DFT results

AsF3 (Pna21) by r2SCAN + spin-orbit coupling -> valence spin splitting 0.00 meV, conduction spin splitting 6 meV
Li5SiP3 (Cc) by r2SCAN + spin-orbit coupling -> valence spin splitting 1 meV, conduction spin splitting 1 meV
C17H15NO4 (P1) by r2SCAN + spin-orbit coupling -> valence spin splitting 0.00 meV, conduction spin splitting 0.00 meV
rhombohedral Rb₃B₆O₁₀Cl (No. 160) by r2SCAN + spin-orbit coupling -> valence spin splitting 16 meV, valence spin splitting coefficient α 0.13 eV Å, conduction spin splitting 0.00 meV